{"formula": "As5P3", "sg": "P1", "xc": "r2SCAN+rVV10", "mixing energy relative to P and As in the Cmce structure [meV/atom]": 39.87}